Calculated properties

Q: What does GFN1-xTB (tight binding) give for B2 N1 P1 (P3m1) (+0.75% biaxial strain in the (0001) plane)?
A: The electron effective mass m* is 0.68 m_e.

Task: estimate the DFT-PBE result for ordered Cd0.5Zn0.5S0.5Se0.5 (P3m1).
Answer: electron effective mass m* 0.10 m_e

Task: estimate the DFT-PBEsol result for C2 Hf1 Si1 (P3m1) (+1.6% biaxial strain in the (0001) plane).
Answer: electron effective mass m* 0.32 m_e

Task: estimate the DFT (r2SCAN) result for defect chalcopyrite CdAl2S4 (I-4).
Answer: electron effective mass m* 0.29 m_e

Task: estimate the LDA (VWN) result for Ca1 P2 Zn2 (P-3m1) (-2% uniaxial strain along [0001]).
Answer: electron effective mass m* 0.32 m_e

Task: estimate the RPBE+D3+SOC result for NaCl-type magnesium selenide (+3% uniaxial strain along [110]).
Answer: electron effective mass m* 0.30 m_e

Q: What does DFT (LDA) give for zinc-blende cadmium sulfide (F-43m) (at 2 GPa)?
A: The electron effective mass m* is 0.10 m_e.
In the lab, CdS (P63mc) at ambient pressure shows an electron mass of 0.2 m_e (300 K).

Task: estimate the DFT-PBEsol result for YGaN2 (P-4m2).
Answer: electron effective mass m* 0.22 m_e

Q: What does vdW-DF-C09 give for zinc telluride?
A: The electron effective mass m* is 0.08 m_e.
When ZnTe (F-43m) is measured, the electron mass is 0.12 m_e (cubic (Td), single crystal).

Task: estimate the DFT (r2SCAN) result for cristobalite-type BPO4 (I-4) (+2% biaxial strain in the (100) plane).
Answer: electron effective mass m* 0.56 m_e

Q: What does r²SCAN+rVV10 give for B1 Ga1 P2 (P3m1)?
A: The electron effective mass m* is 0.30 m_e.

Task: estimate the DFT (LDA) result for InAl2Sb3 (I-4m2).
Answer: electron effective mass m* 0.05 m_e

Task: estimate the DFT-PBEsol result for CaF2 (Fm-3m) (at 10 GPa).
Answer: electron effective mass m* 0.56 m_e

Task: estimate the DFT-PBE result for Cd3ZnS4 (P-4m2).
Answer: electron effective mass m* 0.13 m_e

Q: What does PBEsol+D3 give for K2Te (Fm-3m)?
A: The electron effective mass m* is 0.28 m_e.

Task: estimate the mBJ+SOC result for zinc-blende GaAs (F-43m) (+1.5% shear strain between [110] and [001]).
Answer: electron effective mass m* 0.08 m_e
As measured, unstrained GaAs (zincblende, F-43m) has an electron mass of 0.068 m_e.

Q: What does DFT (LDA) give for ordered Ga0.5Al0.5N (R-3m) (on the lattice of InAlN2)?
A: The electron effective mass m* is 0.27 m_e.

Task: estimate the DFT-PBEsol result for ordered Si0.5Ge0.5 (P-6m2) (remark: doubtful: the gap is so narrow that the bands may be inverted).
Answer: electron effective mass m* 0.39 m_e

Task: estimate the DFT-PBEsol result for ordered Mg0.5Zn0.5O (I41/amd).
Answer: electron effective mass m* 0.27 m_e

Task: estimate the PBE+D3 result for BN (F-43m).
Answer: electron effective mass m* 0.39 m_e

Q: What does PBEsol+D3(BJ) give for perovskite potassium magnesium fluoride (at 9 GPa)?
A: The electron effective mass m* is 0.51 m_e.

Task: estimate the LAK result for Be1 Hg1 S2 (R3m) (+2.4% uniaxial strain along [0001]).
Answer: electron effective mass m* 0.18 m_e

Task: estimate the WC result for zinc-blende AlAs (F-43m) (at 0.5 GPa).
Answer: electron effective mass m* 0.31 m_e
Experimentally, AlAs (zincblende, F-43m) at ambient pressure has an electron mass of 0.35 m_e (300 K).

Task: estimate the GLLB-SC result for ordered ZnS0.5Te0.5 (R3m) (-1% uniaxial strain along [0001]).
Answer: electron effective mass m* 0.17 m_e

Task: estimate the WC result for rock-salt lead selenide (+4.5% uniaxial strain along [001], other dimensions held).
Answer: electron effective mass m* 0.13 m_e
Experimentally, unstrained PbSe (Fm-3m) has an electron mass of 0.3 m_e (density-of-states).

Q: What does DFT (r2SCAN) give for ordered AlAs0.5Sb0.5 (P-4m2) (at 3 GPa)?
A: The electron effective mass m* is 0.22 m_e.

Task: estimate the DFT-PBEsol result for ordered Mg0.5Zn0.5Se (P3m1).
Answer: electron effective mass m* 0.13 m_e

Q: What does DFT-PBEsol give for MgPbSe2 (R-3m)?
A: The electron effective mass m* is 0.24 m_e.

Task: estimate the DFT (r2SCAN) result for Al2 C2 Ca1 (P-3m1).
Answer: electron effective mass m* 0.39 m_e

Q: What does PBE+D3(BJ) give for alpha-beryllium oxide?
A: The electron effective mass m* is 0.55 m_e.

Q: What does DFT-PBEsol give for HfPtSi (F-43m)?
A: The electron effective mass m* is 1.05 m_e.

Q: What does PBE+D3(BJ) give for hexagonal La2O2S (P-3m1) (+1.6% biaxial strain in the (0001) plane)?
A: The electron effective mass m* is 1.03 m_e.